{"formula": "stishovite (silicon(IV) oxide)", "case": "(001)-oriented surface, slab thickness = 4.0 Å", "observed": "SiO2 (phase not stated): mean surface energy 0.287 J/m²", "xc": "PW91", "remark": "doubtful: it includes the strain energy of another functional's geometry", "specific surface energy [J m-2]": 2.99}
{"formula": "Ta2CS", "sg": "R-3m", "case": "(11-20) surface, 11.3 Å film", "xc": "SevenNet-0 (machine-learned potential)", "specific surface energy [J m-2]": 1.50}
{"formula": "Na4IrO4", "sg": "I4/m", "case": "(001) surface, 4.7 Å film", "xc": "DFT (PBEsol)", "specific surface energy [J m-2]": 0.50}
{"formula": "rhombohedral ZnHgSeTe(11-20) surface", "sg": "R3m", "case": "slab thickness = 4.3 Å", "xc": "DFT (LDA)", "remark": "doubtful: it includes the strain energy of another functional's geometry", "specific surface energy [J m-2]": 0.30}
{"formula": "WPb2", "sg": "P6222", "case": "(0001) surface, 12.7 Å film", "xc": "DFT (PBE)", "specific surface energy [J m-2]": 0.40}
{"formula": "RuNiAl2", "sg": "P4/mmm", "case": "(110) surface, 4.2 Å film", "xc": "vdW-DF-cx", "remark": "doubtful: it includes the strain energy of another functional's geometry", "specific surface energy [J m-2]": 2.58}
{"formula": "γ-aluminum trihydride(010) surface", "case": "slab thickness = 11.0 Å", "xc": "revPBE+D3(BJ)", "specific surface energy [J m-2]": 0.75}
{"formula": "Mg3Cd", "sg": "Pm-3m", "case": "(111) surface, 12.7 Å film", "xc": "PBE+D3(BJ)", "remark": "doubtful: it includes the strain energy of another functional's geometry", "specific surface energy [J m-2]": 0.80}